Tl2CrO4 (C2/m) | r2SCAN (remark: without LO-TO splitting) | highest-frequency Γ mode without LO–TO splitting: 920 cm^-1